Computed values

| Formula | Symmetry | Case | Functional | Remark | Result | experiment |
|---|---|---|---|---|---|---|
| Ge2N8SiZr3 | Imm2, No. 44 | - | HSE06 | - | theoretical widest gap near the Fermi level 2.213 eV; theoretical gap between filled and empty levels 2.213 eV | - |
| Ge5Si2Sn5 | Pm, No. 6 | - | MS-B86bl | - | density of states within about 0.4 eV of the Fermi level 0.058 states/eV per atom | - |
| IrNbNiZn | I-4m2, No. 119 | Al at the Ni position (Al_Ni), 1/8 substitution | HSE06 | - | density of states within about 0.4 eV of the Fermi level 0.403 states/eV per atom | - |
| PTeY2 | P6_3/mmc, No. 194 | Ta at the Y position (Ta_Y), 1/16 substitution | PBEsol | - | substitution energy 3.0 eV | - |
| In2Se6Zn3 | R3, No. 146 | Br at the Se position (Br_Se) (site 1 of 4), 1/18 substitution | PET-MAD-S 1.6+D3(BJ) (machine-learned potential) | - | substitution energy 0.1 eV | - |
| Mo3TiV8 | P3m1, No. 156 | W at the Mo position (W_Mo) (next to 3 Mo, 1 Ti and 12 V), 1/9 substitution | r²SCAN+SOC | - | density of states within about 0.4 eV of the Fermi level 0.721 states/eV per atom | - |
| Ru2CoNiAl4 | P4/mmm | Mn substituting for Ru (site 1 of 2), 1 in 8 | MACE-MPA-0 (machine-learned potential) | - | substitution energy 1.2 eV | - |
| AgCNO | R-3, No. 148 | Ge at the C position (Ge_C), doped with 8.33% germanium | HSE06 | - | lattice constant c 5.731 Å | - |
| FeNb2 | I4/mmm, No. 139 | neutral Fe vacancy (V_Fe), 27 atoms per supercell | r²SCAN | - | density of states within about 0.4 eV of the Fermi level 0.785 states/eV per atom; spin polarisation near the Fermi level 15.30 %; net spin moment of the cell 6.256 μB; largest spin moment on one atom 2.115 μB | - |
| bixbyite indium sesquioxide | Ia-3, No. 206 | - | r²SCAN | - | theoretical widest gap near the Fermi level 1.656 eV; theoretical gap between filled and empty levels 1.656 eV | band gap 2.8 eV (cubic) |
| Ag4Sc5Zn(101) surface | P4/mmm, No. 123 | 13.2 Å slab | r²SCAN | - | surface energy 1.5 J/m² | - |
| ordered MoVS2.5Te1.5 | P3m1, No. 156 | neutral antisite vanadium on the Mo sublattice (next to 6 Te), 36 atoms per supercell | HSE06 | - | density of states within about 0.4 eV of the Fermi level 0.157 states/eV per atom; spin polarisation near the Fermi level -9.07 %; net spin moment of the cell 7.513 μB; largest spin moment on one atom 1.449 μB | - |
| Ge2IrNi | Pmc2_1, No. 26 | - | PBEsol | without LO-TO splitting | highest zone-center phonon frequency 274 cm⁻¹ | - |
| SrNi2Al9 | P6/mmm | - | PBEsol+DMFT | - | largest lasting moment of a d shell in the paramagnet 0.039 μB; largest instantaneous moment of a d shell 0.943 μB | - |
| HfN6Y5(010) surface | C2/m, No. 12 | 10.1 Å slab | optB88-vdW | - | work function 2.7 eV | - |
| BaGeSe4Sr | P2_1/m, No. 11 | As at the Se position (As_Se) (site 2 of 3), 1/16 substitution | HSEsol | - | theoretical widest gap near the Fermi level 1.337 eV; theoretical gap between filled and empty levels 0.694 eV; net spin moment of the cell 1 μB; largest spin moment on one atom 0.380 μB | - |
| ordered Hg0.4Zn0.6Se0.4Te0.6 | Cm, No. 8 | - | PBEsol+D3(BJ) | - | theoretical gap between filled and empty levels 0.000 eV | - |
| Co3Ni3Cu | P63/m | (10-10) surface, 11.3 Å film | HSE06 | doubtful: the cells may be in different spin or electronic states, so their differences needn't come from the stated change | net magnetic moment 1.2 μB per atom | - |
| HfTiMo2N4 | C2/m | - | PBEsol | - | theoretical band gap 0.0 eV | - |
| Bi2Ca3Pd4 | C2/m, No. 12 | neutral Pd vacancy (V_Pd) (9-fold site), 36 atoms per supercell | HISS | - | density of states within about 0.4 eV of the Fermi level 0.219 states/eV per atom | - |
| Ba6Ga5O | R-3c, No. 167 | - | rev-vdW-DF2 | doubtful: the average over energy may be far from the value at the Fermi level itself, and can even change the other way | density of states within about 0.4 eV of the Fermi level 0.491 states/eV per atom | - |
| chalcopyrite silver indium disulfide | - | Ta at the In position (Ta_In), 1/8 substitution | HSE06 | doubtful: the moment doesn't fit the electron count, so bands are partly filled on this k-mesh | theoretical widest gap near the Fermi level 1.320 eV; theoretical gap between filled and empty levels 0.000 eV; net spin moment of the cell 1.75 μB; largest spin moment on one atom 0.888 μB | undoped AgInS2 (chalcopyrite, I-42d): band gap 1.9 eV |
| TiCo8 | I4/mmm | (101) surface, 9.5 Å film | PBEsol | doubtful | work function 4.5 eV | - |
| LaPb2Ru2Si2Y | P-1, No. 2 | - | r²SCAN | - | volume 22 Å³ per atom | - |